rev-vdW-DF2 with HSE06 band edges run on t-zirconium(IV) oxide, interstitial aluminum, chemical potentials referenced to the elemental phases (remark: a lower state may be missing; not checked against measurements) finished: ΔHf (EF = E_VBM + Eg/2) = -1.15 eV, preferred defect charge q with the electron chemical potential at mid-gap = 3 e
HSE06 run on rhombohedral YOF (R-3m), Zr on Y's site, with the pure elements as reservoirs (remark: a hybrid suits this metal reservoir poorly; not checked against measurements) finished: ΔHf (EF = E_VBM + Eg/2) = 0.52 eV, preferred defect charge q with the electron chemical potential at mid-gap = 1 e, defect formation energy ΔHD,q (q = +1, EF = EV) = -2.79 eV, defect formation energy ΔHD,q (q = 0, EF = EV) = 2.78 eV, defect formation energy ΔHD,q (q = -1, EF = EV) = 8.77 eV, defect formation energy ΔHD,q (q = -2, EF = EV) = 15.15 eV